Calculated properties

1. OH-terminated amorphous SiO2 (4.1 OH nm⁻²), tetrakis(tert-butoxo)hafnium adsorbed on a full inhibitor layer of trimethoxy(propyl)silane (bound by Si(nPr)(OMe)3 + H* → SiC5H13O2* + CH4O; 2.8 per nm²), slab cell with a surface area of 1.45 nm²: transition-state theory on r2SCAN+rVV10 (remark: not checked against measurements; one patch of a glass that a learned potential made; the slab has a lower form; with estimated vibrations) lg(k_des/s⁻¹), molecular desorption, T = 150 °C 11.6